Within PBEsol+D3(BJ), AuInS₂ [P4₂/m] (remark: doubtful: it includes the strain energy of another functional's geometry) is found to have an E_form of -0.24 eV atom⁻¹.
Within MS-B86bl, Nb3WAl2B2 [P3m1] is found to have an E_form of -0.38 eV atom⁻¹.